According to r2SCAN, Ca3IrN3 (P63/m, No. 176) has an Ir 5d electron count per atom (filled states) of 7.2, a centre of gravity of the occupied Ir 5d states with respect to the Fermi energy of -4.20 eV, a N 2p electron count per atom (filled states) of 4.5 and a centre of gravity of the occupied N 2p states with respect to the Fermi energy of -3.67 eV.

At the r2SCAN+U level, RbPuO3 (Pm-3m, No. 221) shows a Rb 4p electron count per atom (filled states) of 5.9, a mean energy of the filled rubidium 4p states measured from the valence band edge of -8.94 eV, a Pu 6d electron count per atom (filled states) of 1.6, a mean energy of the filled plutonium 6d states measured from the valence band edge of -2.98 eV, a Pu 5f electron count per atom (filled states) of 4.6 and a mean energy of the filled plutonium 5f states measured from the valence band edge of -1.85 eV.

According to r2SCAN, La2SnSi2 (Cmmm, No. 65) has a La 5d electron count per atom (filled states) of 2.2, a centre of gravity of the occupied La 5d states with respect to the Fermi energy of -2.33 eV, a La 4f electron count per atom (filled states) of 0.2, a centre of gravity of the occupied La 4f states with respect to the Fermi energy of -1.55 eV, a Sn 5s electron count per atom (filled states) of 1.5 and a centre of gravity of the occupied Sn 5s states with respect to the Fermi energy of -7.02 eV.

At the r2SCAN+rVV10 level, InPaSe3 (Cmcm, No. 63) shows a Se 4p electron count per atom (filled states) of 4.3 and a mean energy of the filled selenium 4p states measured from the valence band edge of -2.26 eV.